Within SevenNet-0 (machine-learned potential), CdHg3Se4 (Pm-3m) is found to have an atomic volume of 24.6 Å³/atom.
Within PET-OMat-S (machine-learned potential), ZrTa5C6 (P-3m1) is found to have an atomic volume of 11.5 Å³/atom.